[r2SCAN] ZrNbTi6Si8 (P2/m), neutral Si vacancy (next to 1 Nb, 4 Si, 5 Ti and 2 Zr), 32-atom cell: mean outward shift of the defect site's first shell of neighbours = -0.013 Å, largest shift of a host atom = 0.215 Å
[rev-vdW-DF2] Fe3Si (Fm-3m), Cr substituting for Si, 1 in 8 (remark: doubtful: it includes the strain energy of another functional's geometry): substitution energy = 1.62 eV
[WC] Sr2LaMn2O7 (I4mm), neutral La vacancy, 48-atom cell (remark: doubtful: the average over energy may be far from the value at the Fermi level itself, and can even change the other way): density of states within about 0.4 eV of the Fermi level = 0.160 states/eV per atom
[HSE06] Al2PtBa2(11-20) slab (R-3m, rhombohedral), 6.4 Å thick film: density of states within about 0.2 eV of the Fermi level = 0.687 states/eV per atom
[BEEF-vdW] Sc3As2Te (I4/mmm, tetragonal): density of states within about 0.4 eV of the Fermi level = 0.386 states/eV per atom
[N12] TiSn3SSe7 (Pm), As substituting for Se (site 3 of 7), 1 in 14 (remark: doubtful: it includes the strain energy of another functional's geometry): substitution energy = 1.42 eV
[BEEF-vdW] AlCo2Si(110) slab (Fm-3m, cubic), 7.9 Å thick film: density of states within about 0.2 eV of the Fermi level = 0.536 states/eV per atom, largest spin moment on one atom = 0.000 μB
[HSE06] Ga3Co2 (P-3m1, trigonal), neutral Ga_i defect, 30 atoms per supercell: density of states within about 0.4 eV of the Fermi level = 0.370 states/eV per atom